SrPdCu in Imma, No. 74 by phonons alone in r2SCAN, at 300 K => r2SCAN electron mean free path at 300 K, including any spin-orbit correction 18.7 nm, phonon-limited electrical resistivity at 300 K (r2SCAN, including any spin-orbit correction) 13.86 uOhm cm